Computed values

Calculations on the (10-10) surface of NiZnSn2 (P-3m1) (11.0 Å film) with PBE yield a workfunction of 4.29 eV. With PBE, we obtain for Li$_{\mathrm{Na}}$ in Cs$_{2}$NaInF$_{6}$ double perovskite (1 in 4) an a-axis lattice constant of 9.058 Å, a doped-site bond distance d$_{avg}$, averaged over the 6 nearest neighbours of 2.460 Å and a relative variation of the volume per atom of -0.171 %. With r²SCAN, we obtain for the (110) surface of zinc-blende BeS (F-43m) (10.3 Å film) an E$_{vac}$ − E$_{VBM}$ of 6.77 eV. With LAK, we obtain for ordered Sr$_{0.5}$Ca$_{0.5}$IrO$_{3}$ (No. 38) a net magnetic moment μ of 0.20 μB/atom.